Within r²SCAN+rVV10 shifted to the HSE06 gap, Y3AlSe6 (Cmc21) is found to have a RI at 589 nm (along a) of 2.78, a refractive index for 589 nm light polarised parallel to the b-axis of 2.69 and an index of refraction for c-polarized light (589 nm) of 2.73.
Within r²SCAN shifted to the HSE06 gap, EuEr2S4 (Pnma) is found to have a RI at 589 nm (along a) of 2.57, a refractive index for 589 nm light polarised parallel to the b-axis of 2.27 and an index of refraction for c-polarized light (589 nm) of 2.44.
Cu1 Hf1 S4 Y1 (Imma) was studied in r²SCAN shifted to the HSE06 gap, where its RI at 589 nm (along a) equals 3.11, its refractive index for 589 nm light polarised parallel to the b-axis equals 3.16 and its index of refraction for c-polarized light (589 nm) equals 3.14.
PbZr3O7 (P21/m) was studied in r²SCAN shifted to the HSE06 gap, where its 589 nm index of refraction with vibration direction nearly normal to (001) equals 2.13, its refractive index for 589 nm light polarised parallel to the b-axis equals 2.13 and its 589 nm refractive index along an indicatrix axis inclined at 4° to a equals 2.15.
Within r²SCAN shifted to the HSE06 gap, CaTiTeO6 (P-31c) is found to have an ordinary refractive index at 589 nm of 2.03 and an index of refraction for c-polarized light (589 nm) of 1.89.
Within r²SCAN+rVV10 shifted to the HSE06 gap, Ga2 Mg2 S5 (P-3m1) is found to have an ordinary refractive index at 589 nm of 2.37 and an index of refraction for c-polarized light (589 nm) of 2.47.
Ag1 Co1 S2 (R3m) was studied in r²SCAN shifted to the HSE06 gap, where its ordinary refractive index at 589 nm equals 4.63 and its index of refraction for c-polarized light (589 nm) equals 5.06.
Within r²SCAN+rVV10 shifted to the HSE06 gap, C4H2CdN2O2 (C2/c) is found to have a 589 nm refractive index along an indicatrix axis inclined at 29° to a of 1.67, a refractive index for 589 nm light polarised parallel to the b-axis of 2.06 and an index of refraction at 589 nm for light polarized 14° from the c-axis of 2.22.
NaPrW2O8 (C2/m) was studied in r²SCAN shifted to the HSE06 gap, where its 589 nm index of refraction with vibration direction nearly normal to (001) equals 2.04, its refractive index for 589 nm light polarised parallel to the b-axis equals 2.06 and its 589 nm refractive index along an indicatrix axis inclined at 4° to a equals 2.09.
FrBi4F13 (I-4) was studied in r²SCAN shifted to the HSE06 gap, where its ordinary refractive index at 589 nm equals 1.76 and its index of refraction for c-polarized light (589 nm) equals 1.75.
CaZn2(AsO4)2·4H2O (Pc) was studied in r²SCAN shifted to the HSE06 gap, where its 589 nm refractive index along an indicatrix axis inclined at 44° to a equals 1.61, its refractive index for 589 nm light polarised parallel to the b-axis equals 1.64 and its index of refraction at 589 nm for light polarized 46° from the c-axis equals 1.64.
SrFeF4 (C2/c) was studied in r²SCAN+U shifted to the HSE06 gap, where its 589 nm index of refraction with vibration direction nearly normal to (001) equals 1.50, its refractive index for 589 nm light polarised parallel to the b-axis equals 1.50 and its 589 nm refractive index along an indicatrix axis inclined at 9° to a equals 1.52.
C5H6N2O2S (P-1) was studied in r²SCAN+rVV10 shifted to the HSE06 gap, where its RI at 589 nm (vibration direction 49° from b) equals 1.56, its 589 nm refractive index along an indicatrix axis inclined at 39° to a equals 1.86 and its index of refraction at 589 nm for light polarized 43° from the c-axis equals 2.08.
Within r²SCAN+rVV10 shifted to the HSE06 gap, C15H13ClNO2PSe (P-1) is found to have a RI at 589 nm (vibration direction 48° from b) of 1.81, a 589 nm refractive index along an indicatrix axis inclined at 26° to a of 1.86 and an index of refraction at 589 nm for light polarized 36° from the c-axis of 1.95.
Al1 Li1 Mg2 S4 (Pmn2_1) was studied in r²SCAN shifted to the HSE06 gap, where its RI at 589 nm (along a) equals 2.04, its refractive index for 589 nm light polarised parallel to the b-axis equals 2.05 and its index of refraction for c-polarized light (589 nm) equals 2.06.
Within r²SCAN shifted to the HSE06 gap, H4 Hg1 P2 (Cc) is found to have a 589 nm index of refraction with vibration direction nearly normal to (001) of 2.09, a refractive index for 589 nm light polarised parallel to the b-axis of 2.11 and a 589 nm refractive index along an indicatrix axis inclined at 6° to a of 2.36.
Gd2Zr2O7 (C2/m) was studied in r²SCAN shifted to the HSE06 gap, where its refractive index at 589 nm normal to the ab plane equals 1.88, its refractive index for 589 nm light polarised parallel to the b-axis equals 1.90 and its RI at 589 nm (along a) equals 1.92.
Within r²SCAN+rVV10 shifted to the HSE06 gap, C6H15ClN4O2 (P1) is found to have a RI at 589 nm (vibration direction 31° from b) of 1.59, a 589 nm index of refraction with vibration direction nearly normal to (001) of 1.66 and a 589 nm refractive index along an indicatrix axis inclined at 30° to a of 1.69.
Within r²SCAN shifted to the HSE06 gap, Li1 P1 Se2 (Cc) is found to have a 589 nm refractive index along an indicatrix axis inclined at 36° to a of 3.00, a refractive index for 589 nm light polarised parallel to the b-axis of 3.47 and an index of refraction at 589 nm for light polarized 14° from the c-axis of 4.01.
C5H6N2 (P2_12_12_1) was studied in r²SCAN+rVV10 shifted to the HSE06 gap, where its RI at 589 nm (along a) equals 1.88, its refractive index for 589 nm light polarised parallel to the b-axis equals 1.66 and its index of refraction for c-polarized light (589 nm) equals 2.03.
Within r²SCAN+U shifted to the HSE06 gap, Ca1 Ni1 O8 Sc4 (R3m) is found to have an ordinary refractive index at 589 nm of 1.98 and an index of refraction for c-polarized light (589 nm) of 1.95.
Ca1 F8 Hg1 Na2 (P2/m) was studied in r²SCAN shifted to the HSE06 gap, where its refractive index for 589 nm light polarised parallel to the b-axis equals 1.03, its 589 nm refractive index along an indicatrix axis inclined at 40° to a equals 0.92 and its index of refraction at 589 nm for light polarized 45° from the c-axis equals 2.22.
Within r²SCAN+rVV10 shifted to the HSE06 gap, C14H18F2N6O6 (P-1) is found to have a RI at 589 nm (vibration direction 21° from b) of 1.47, an index of refraction at 589 nm for light polarized 25° from the c-axis of 1.74 and a 589 nm refractive index along an indicatrix axis inclined at 40° to a of 1.93.
Within r²SCAN+rVV10 shifted to the HSE06 gap, Al1 Ga2 Te3 (C2/m) is found to have a refractive index for 589 nm light polarised parallel to the b-axis of 3.29, a refractive index at 589 nm normal to the ab plane of 3.31 and a RI at 589 nm (along a) of 3.39.